First-principles data

compound  space group  system  method  workfunction [eV]
ScHfB4 (112) surface  Pmma, #51  -  DFT-r2SCAN  4.02
LiPtRhO4 (011) surface  Imma, #74  -  DFT-r2SCAN  4.10
PtZn4  P213  (110) surface  DFT-r2SCAN  4.53
KSr3Ta4O12 (11-20) surface  P-6m2, #187  -  DFT-r2SCAN  2.60